Computed values

Compound & System & Functional & Remark & ΔΔE_TS (covered − clean, each vs. gas phase) [eV] \\
\hline
the reaction Ni(CH2CHCH)* → Ni* + CH2CHCH* on Al/Ni-terminated NiAl(110) precovered with 6.4 Al(CH3) per nm² & 0.94 nm² cell & RPBE//rev-vdW-DF2 & the barrier may be far too high, as the path may not begin at the reactant's lowest pose; the saddle has no imaginary mode on a rigid slab; the barrier may be too low, as DFT didn't follow the whole path & 1.33 \\
reaction MoCp(CO)2(NO)* → Mo(CO)2(NO)* + (Cp)* on Mo(110) precovered with 1.7 (Cp) per nm² & 1.75 nm² cell & rev-vdW-DF2 & this method missed its lab check on clean surfaces' barriers; the barrier may be too high, as the path starts above the reactants' lowest state; the clean surface's value is doubtful & 0.02 \\
reaction Ru(C2H5)Cp(CO)2* + O* → Ru(C2H5)Cp(CO)* + CO2* on Ru(0001) precovered with 7.5 O per nm² & 1.59 nm² cell & rev-vdW-DF2 & this method missed its lab check on clean surfaces' barriers; the clean surface's value is doubtful; the barrier may be too low, as DFT didn't follow the whole path; the clean surface's cell may differ in width & 1.80 \\
N2* → 2 N* on Cl-precovered Rh(111) (7.0 Cl/nm²) & 1.01 nm² cell & optB88-vdW//rev-vdW-DF2 & the same calculation in rev-vdW-DF2 missed its lab check on clean surfaces' barriers; the layer rearranges into a higher form than its reference, and a lower one may exist; it binds differently on the clean surface & 1.50 \\
reaction SiCl2SiCl3* → SiCl3* + SiCl2* on Si-terminated tetragonal MoSi2(112) precovered with 7.3 N per nm² & 1.24 nm² cell & RPBE//rev-vdW-DF2 & the layer has a lower arrangement that the search missed; the surface itself rearranges; may include a further rebuilding of the surface; a lower path, on which other bonds change too, may exist; the clean surface's value is doubtful & 1.30 \\
elementary step IrF* → Ir* + F* on Ir(111) in the presence of 16.5 preadsorbed Si* per nm² & 1.03 nm² cell & RPBE//rev-vdW-DF2 & the layer has a lower arrangement that the search missed; the barrier may be far too high, as the path may not begin at the reactant's lowest pose; the surface itself rearranges; counts from the reactant's rearranged layer; the top may be too high, as its layer is in a higher form than the reactant's; the layer is metastable & -2.82 \\
reaction Ni(iPr-amd)2* → Ni(CH3CH(CH3)NC(CH2)NCH(CH3)CH3)(iPr-amd)* + H* on Ni/Si-terminated NiSi(111) precovered with 2.6 Si per nm² & 1.54 nm² cell, iPr-amd: N,N'-diisopropylacetamidinate & r2SCAN+rVV10//rev-vdW-DF2 & the same calculation in rev-vdW-DF2 missed its lab check on clean surfaces' barriers; the clean surface was searched harder than the layer; it binds differently on the clean surface & 1.63 \\
the reaction H2O* → OH* + H* on Si-terminated CoSi2(111) precovered with 16.1 Si per nm² & 1.12 nm² cell & rev-vdW-DF2 & this method missed its lab check on clean surfaces' barriers; it binds differently on the clean surface & 0.07 \\
reaction Ru(acac)2(CO)2* → Ru(acac)2(CO)* + CO* on Al-terminated RuAl(100) precovered with 1.9 acac per nm² & 1.61 nm² cell, acac: acetylacetonate & rev-vdW-DF2 & this method missed its lab check on clean surfaces' barriers; the barrier may be too high, as the path starts above the reactants' lowest state; the saddle has no imaginary mode on a rigid slab; the clean surface was searched harder than the layer; it binds differently on the clean surface & 0.41 \\
reaction Ir(EtCp)(cod)* → Ir(cyclo[CH2CH2CHCHCH2CHCHCH])(EtCp)* + H* on Al/Ir-terminated IrAl(110) precovered with 4.5 Al per nm² & 1.79 nm² cell, cod: 1,5-cyclooctadiene & RPBE//rev-vdW-DF2 & it binds differently on the clean surface & -1.35 \\
SiHCl3(ads) → SiCl3(ads) + H(ads) on TiSi2(111) (C54 phase, Si termination, Si precoverage 8.8 nm⁻²) & 1.36 nm² cell & optB88-vdW//rev-vdW-DF2 & the same calculation in rev-vdW-DF2 missed its lab check on clean surfaces' barriers; the clean surface's value is doubtful; it binds differently on the clean surface & 0.91 \\